Calculated properties

| Compound | Symmetry | Case | Method | Remark | Surface energy [J m⁻²] |
|---|---|---|---|---|---|
| Sc4TiIr5 | P4/mmm | (101) surface, 12.2 Å film | SCAN+rVV10 | doubtful: it includes the strain energy of another functional's geometry | 2.9 |
| Rh4Co(10-11) surface | R-3m, #166 | film thickness 4.6 Å | PBEsol | - | 2.7 |